Calculated properties

compound & symmetry & system & theory & result \\
\hline
half-Heusler NiTiGe (110) & - & 7.9-Å-thick slab & r2SCAN+rVV10 & IP 4.30 eV \\
NbNiSn & P63/mmc & neutral Sn vacancy, 36-atom cell & DFT (r2SCAN) & average outward displacement of the defect's nearest neighbors -0.082 angstrom; largest atomic shift in the host crystal 0.269 angstrom \\